According to r2SCAN meta-GGA, Ir4Sb4TeS3 (R3, no. 146) has an average volume per atom of 20 Å³ per atom.
According to r2SCAN meta-GGA, a neutral vacant B site in Ba2SrPt7B2 (C2/m, no. 12) (supercell of 36 atoms) has a density of states within about 0.4 eV of the Fermi energy of 0.292 states/eV per atom.
According to r2SCAN meta-GGA, the (100) surface of La3Si2C2 (I4/mmm) (5.7 Å film) has an avg. NN distance rNN of 2.158 angstrom, a vertical distance between the film's topmost and bottommost nuclei of 3.762 angstrom and a min. internuclear distance of 1.739 angstrom.
At the mBEEF level, a neutral vacant In site (site 1 of 3) in Sc4In3AlN8 (R3m, no. 160) (supercell of 48 atoms) (remark: doubtful: the moment doesn't fit the electron count, so bands are partly filled on this k-mesh) shows a net spin magnetization integrated over the cell of 1.835 μ_B and a largest local spin magnetic moment μ_spin of 0.400 μ_B.
According to MS1, a 2D sheet of Zr2TaTe6 (C2/m, no. 12) (1L nanosheet) (remark: doubtful: it includes the strain energy of another functional's geometry) has a formation enthalpy of -0.7 eV per atom.
According to r2SCAN meta-GGA, a Si atom occupying an Al lattice site (site 4 of 4) in Ag3Al4 (R3m, no. 160) (site fraction 1/16) (remark: doubtful) has a density of states within about 0.4 eV of the Fermi energy of 0.285 states/eV per atom.
According to r2SCAN meta-GGA, a (110)-oriented Pd2AuCu3 surface (P4/mmm, no. 123) (6.4 Å thick film) has an avg. NN distance rNN of 2.572 angstrom, a vertical distance between the film's topmost and bottommost nuclei of 4.349 angstrom and a min. internuclear distance of 2.537 angstrom.
At the MACE-MPA-0 (machine-learned potential) level, a neutral Ta vacancy in Ta2NbWRu2 (Cmmm) (24-atom cell, from the pure elements) shows an E_f of 3.1 eV.
According to r²SCAN+rVV10, the (010) surface of HPbOI (Pnma) (4.2 Å film) (remark: doubtful: it includes the strain energy of another functional's geometry) has a specific surface energy of 0.3 J m-2.
At the TM level, a Pd atom occupying a Ni lattice site in TaNi (P63/mmc, no. 194) (site fraction 1/18) shows a density of states within about 0.4 eV of the Fermi energy of 1.097 states/eV per atom.
According to DFT (PBEsol), a neutral vacant Se site (site 3 of 3) in CdSe (R3m, no. 160) (Cd-rich environment, 42 atoms per supercell) has an E_f of 1.7 eV.
At the r2SCAN meta-GGA level, ZrAuIn (F-43m, no. 216) (remark: doubtful: two programs disagree under PBEsol) shows a n(193 nm) of 1.406.